Pt<sub>2</sub>Cu<sub>3</sub> [P4<sub>2</sub>/m], (110) face, 8.2-Å-thick slab by HISS (remark: doubtful: it includes the strain energy of another functional's geometry) => surface energy σ 1.9 J/m^2
Cs<sub>2</sub>NaGaF<sub>6</sub> [R-3m], Rb atom occupying a Cs lattice site (RbCs) (19-fold site), substituted fraction x = 1/8 by B3LYP => computed largest energy gap near the Fermi level 8.620 eV, computed occupied-unoccupied gap 8.620 eV
PbSn4S5 [I4], (100) surface, 9.1 Å film by GGA-PBEsol => surface energy σ 0.3 J/m^2
GaAs [P42/mnm], (100) surface, 17.3 Å film by r2SCAN meta-GGA => ionization potential (IP) 5.3 eV [observed: GaAs (F-43m): ionisation energy = 5.4 eV (single crystal, (100) face, 298 K, photoemission yield spectroscopy)]
MgPb2SSe2 [Imm2], (010) surface, 11.8 Å film by TASK => CBM depth below vacuum 2.3 eV
CuAsSe2, (100) film, about 8 Å thick (on the ordered crystal's own axes), with P for the outermost As by DFT-LDA => computed VBM–CBM gap 0.4 eV
Ti4Mo [P-1], neutral Ti-on-Mo antisite, 30-atom cell by r2SCAN+SOC => electronic DOS in a window of about ±0.4 eV centered on the Fermi energy 1.309 states/eV per atom
TaFe<sub>2</sub>Sn [Fm-3m], Sb atom occupying a Sn lattice site (SbSn), substituted fraction x = 1/8 by MS0 (remark: not the ground state) => electronic DOS in a window of about ±0.4 eV centered on the Fermi energy 0.863 states/eV per atom, spin polarization near E<sub>F</sub> -5.01 %, total spin moment m<sub>s</sub> of the cell 14 Bohr magnetons, maximum atom-resolved spin moment 1.099 Bohr magnetons
Co<sub>2</sub>Ni<sub>5</sub>RuGe<sub>2</sub>Si<sub>6</sub> [P1] by r2SCAN meta-GGA => formation energy -0.4 eV atom⁻¹
Ti<sub>2</sub>NiZn<sub>5</sub> [I4/mmm], (100) face, 3.8-Å-thick slab by r2SCAN meta-GGA => computed VBM–CBM gap 0.0 eV
Cs<sub>2</sub>ThCl<sub>6</sub> [P-3m1], neutral Cs vacancy (VCs), calculated in a cell of 27 atoms by r2SCAN meta-GGA => total spin moment m<sub>s</sub> of the cell 0.999 Bohr magnetons, maximum atom-resolved spin moment 0.067 Bohr magnetons
Cd<sub>2</sub>Hg<sub>2</sub>Zn<sub>3</sub>Te<sub>7</sub> [Cm], Bi atom occupying a Te lattice site (BiTe) (site 2 of 7), substituted fraction x = 1/21 by HSE06 hybrid DFT (remark: doubtful: it includes the strain energy of another functional's geometry) => substitutional energy 2.1 eV
Cd<sub>2</sub>ZnHg<sub>3</sub>S<sub>5</sub>Te [P1] by PET-OMat-S (machine-learned potential) => mean atomic volume 27 Å3/atom
Ba<sub>3</sub>Ru<sub>2</sub>NiO<sub>9</sub> [P-3m1] by PBEsol0 (remark: not the ground state) => computed largest energy gap near the Fermi level 2.473 eV, computed occupied-unoccupied gap 2.473 eV, maximum atom-resolved spin moment 2.074 Bohr magnetons
tetragonal SmNi2Si2(100) [No. 139], 7.9-Å-thick slab by GGA-PBEsol => net magnetic moment μ 1.1 μB/atom
ordered Cd<sub>0.75</sub>Zn<sub>0.25</sub>S<sub>0.75</sub>Te<sub>0.25</sub> [P3m1], (11-20) face, 6.2-Å-thick slab by HSE06 hybrid DFT => ionization potential (IP) 6.2 eV